gaseous WCp(CO)2(NO), name: dicarbonyl(cyclopentadienyl)(nitrosyl)tungsten
functional: ωB97X-D3(BJ)
Cp(centroid)–W–N angle: 131 °